At the MACE-MPA-0 (machine-learned potential) level, neutral Sn on the Zr site (SnZr) in ZrRu$_2$Sn (#123) (32-atom supercell, elemental reference states) shows a defect formation energy of 1.40 eV. At the DFT (PBEsol) level, the (101) surface of Zr$_3$RuFe$_2$ (#123) (slab thickness = 9.0 Å) (remark: doubtful) shows a net magnetization of 0.11 Bohr magnetons per atom. According to rVV10, In$_2$SiS$_2$Se (#2) (remark: without LO-TO splitting) has a highest Γ-point phonon frequency of 517 1/cm. According to r2SCAN meta-GGA, InGaAs2 (P-4m2) has an average volume per atom of 25.5 Å³ per atom.